Calculated properties

HSE06 ΔSCF on r2SCAN+rVV10 geometries gives a C atom (in a molecule with no bond to the surface; bonded to 3 H and Si; one of 3 alike) of intact adsorbed SiMe3(NEt2) on hydroxylated α-cristobalite SiO2(101) (single silanols, 4.9 OH/nm²) (θ = 0.61 nm⁻²) (remark: not checked against measurements) a core-level C 1s binding-energy shift (relative to C bonded to 3 H and Si in gaseous SiMe3(NEt2)) of -0.08 eV.